Crystal	System	Theory	Remark	Result
non-crystalline HfO₂ with 6.7 surface OH groups per square nanometer	reaction [C5H7O2]* + Hf(NMe2)4 → NMe2* + [C5H7O2]Hf(NMe2)3* (Hf(NMe2)4 = tetrakis(dimethylamido)hafnium) at a full inhibitor layer of acetylacetone (enol) (bound by Hacac + OH* → C5H7O2* + H2O; 3.3 per nm²), less one molecule per cell,, A = 1.19 nm², P = 10 Pa	transition-state theory on rev-vdW-DF2//r2SCAN+rVV10	not checked against measurements; from a constrained structure, not a true saddle; one patch of a glass that a learned potential made; the constraint may raise the top; with estimated vibrations	base-10 logarithm of the unimolecular rate constant from the adsorbed state in s⁻¹ at 250 °C -11.4
bare W(110)	reaction Ta(NMe2)5 → Ta(NMe2)4* + NMe2* (Ta(NMe2)5 = pentakis(dimethylamido)tantalum) at a full inhibitor layer of aniline (bound by aniline → C6H6N* + ½ H2; 2.0 per nm²), 1.48 nm² cell, gas at 10 Pa	transition-state theory on rev-vdW-DF2//r2SCAN+rVV10	not checked against measurements; with estimated vibrations	base-10 logarithm of the unimolecular rate constant from the adsorbed state in s⁻¹ at 250 °C -5.3
amorphous Si3N4 with 4.3 NH2 and 4.3 NH per nm²	reaction [C2F3O2]* + MoO2Cl2 → Cl* + [C2F3O2]MoO2Cl at a full inhibitor layer of CF3COOH (bound by CF3COOH + NH2* → C2O2F3* + NH3; 3.4 per nm²), less one molecule per cell,, 1.16 nm² cell, gas at 10 Pa	transition-state theory on HSE06-D3(BJ)//r2SCAN+rVV10	not checked against measurements; its edge-sharing tetrahedra may be unusually reactive; one patch of a glass that a learned potential made; the slab has a lower form; with estimated vibrations	base-10 logarithm of the unimolecular rate constant from the adsorbed state in s⁻¹ at 400 °C -1.9
non-crystalline SiO₂ with 4.1 surface OH groups per square nanometer	reaction EtSH → SEt* + H* (by S-H scission, opening one of the surface's Si-O bonds; EtSH = ethanethiol), A = 1.45 nm², P = 10 Pa	transition-state theory on ωB97M-V//r2SCAN+rVV10	r2SCAN+rVV10 missed its lab check on sticking probabilities; a lower path may exist; one patch of a glass that a learned potential made; the slab has a lower form; with estimated vibrations	base-10 logarithm of the unimolecular rate constant from the adsorbed state in s⁻¹ at 250 °C -7.4
bare Ru(0001)	reaction MeSH → CH3S* + H* (by C-H scission; MeSH = methanethiol), 1.01 nm² cell, gas at 10 Pa	transition-state theory on rev-vdW-DF2//r2SCAN+rVV10	this method missed its lab check on sticking probabilities; with estimated vibrations	base-10 logarithm of the unimolecular rate constant from the adsorbed state in s⁻¹ at 250 °C 7.5
amorphous Al2O3 with 7.2 OH per nm²	reaction [C5HF6O2]* + MoCl5 → Cl* + [C5HF6O2]MoCl4* at a full inhibitor layer of hexafluoroacetylacetone (enol) (bound by Hhfac + OH* → C5HO2F6* + H2O; 2.7 per nm²), 1.11 nm² cell, gas at 10 Pa	transition-state theory on rev-vdW-DF2//r2SCAN+rVV10	not checked against measurements; from a constrained structure, not a true saddle; one patch of a glass that a learned potential made; the slab has a lower form; with estimated vibrations	base-10 logarithm of the unimolecular rate constant from the adsorbed state in s⁻¹ at 400 °C -17.0
clean cobalt (0001) surface	reaction aniline → C6H6N* + H* (by C-H scission), A = 0.84 nm², P = 10 Pa	transition-state theory on rev-vdW-DF2//r2SCAN+rVV10	this method missed its lab check on sticking probabilities; with estimated vibrations	base-10 logarithm of the unimolecular rate constant from the adsorbed state in s⁻¹ at 250 °C 5.6
pristine TiN(100)	reaction [C5H7O2]* + HfCl4 → Cl* + [C5H7O2]HfCl3* at a full inhibitor layer of acetylacetone (enol) (bound by Hacac → C5H7O2* + ½ H2; 3.4 per nm²), less one molecule per cell,, A = 1.78 nm², P = 10 Pa	transition-state theory on rev-vdW-DF2//r2SCAN+rVV10	not checked against measurements; from a constrained structure, not a true saddle; the top may be a constrained point on the way into the layer; with estimated vibrations	base-10 logarithm of the unimolecular rate constant from the adsorbed state in s⁻¹ at 250 °C 12.9